When the reaction Hf* + 4 F* + SiCl4(g) → Hf vacancy + HfF3Cl(g) + SiFCl3(g) at a top Hf atom (originally bonded to already come out onto the surface, 6.3 Å from its site, and has 6 F) on fluorinated m-HfO2(-111), F areal density 18.3 × 10¹⁴ cm⁻² (rebuilt surface structure, A_cell = 1.31 nm²) is calculated with HSE06-D3(BJ)//r²SCAN+rVV10 (remark: r2SCAN+rVV10 missed its lab check on which materials etch; the surface has many rebuilt forms, and lower ones may exist; the surface is metastable, as it has a lower form), the overall reaction energy, normalized per atom removed is 2.33 eV.
When a free-standing 0.94 nm thick (10-10) film of Ru (P63/mmc) (8 atomic layers, both faces Ru-terminated and cut 0.78 Å above the next layer) is calculated with RPBE on rescaled r²SCAN geometries (remark: not checked against measurements), the per-atom excess energy E_exc vs. bulk (0 K) is 0.506 eV atom⁻¹ and the surface excess energy based on nominal area at 0 K is 2.75 J m⁻².
We ran r2SCAN on an O atom (bonded to 4 Zn at 1.94 to 2.13 Å) in amorphous Ga-Zn-O with Ga:Zn = 1:2 (melt-quench model no. 1, without defects) (remark: such values missed their lab check; a learned potential made the glass) and found that its ¹⁷O QCC (C_Q) is 3.82 MHz and its EFG tensor asymmetry is 0.35.
When a two-atom system of uncharged Ni and Br in free space (lowest state found, head-on (180° c.m. scattering), c.m. energies) is calculated with scalar-relativistic MP2 (remark: not checked against measurements), the distance of closest approach at 1000 eV is 0.575 Å.